Calculated properties

| Crystal | Space group | Method | HSE06 volume deformation potential of the minimum direct band gap [eV] |
|---|---|---|---|
| tetragonal CsNa2Pb2Cl7 | I4/mmm | HSE06 under pressure (with PBEsol's cells and pressures) | 2.27 |
| orthorhombic Cs4SrS3 | Cmc2_1 | HSE06 under pressure (with r²SCAN's cells and pressures) | -1.85 |
| tetragonal Rb2NaLiTe2 | P4/nmm | HSE06 under pressure (with r²SCAN+rVV10's cells and pressures) | -3.09 |
| tetragonal RbNaTe | P4/nmm | HSE06 under pressure (with r²SCAN+rVV10's cells and pressures) | -3.38 |
| cubic Cs2ScInF6 | Fm-3m | HSE06 under pressure (with r²SCAN's cells and pressures) | 3.25 |
| LiN3 | R-3m | HSE06 under pressure (with r²SCAN's cells and pressures) | 1.97 |
| RbBaGaThTe5 | Cmc21 | HSE06 under pressure (with r²SCAN+rVV10's cells and pressures) | 0.65 |